KLiScCl5 (space group C2/c) was studied in r²SCAN+rVV10, where its m*_DOS (electrons) equals 5.0 m_0, its conduction-band effective DOS at 300 K equals 2.8e+20 cm^-3, its gap to the next-higher conduction band equals 0.06 eV, its hole effective mass equals 4.9 m_0, its mdh* equals 6.1 m_0 and its effective density of states in the valence band at 300 K equals 3.8e+20 cm^-3.
Within r²SCAN+rVV10, NaIn2NpCl6 (space group C2/m) is found to have a m*_DOS (electrons) of 1.6 m_0, a conduction-band effective DOS at 300 K of 5.1e+19 cm^-3, a splitting between the lowest CB and the next like-spin CB of 0.06 eV, an opposite-spin CB edge relative to the overall CB minimum of 0.03 eV, a hole effective mass of 35 m_0 and a mdh* of 13 m_0.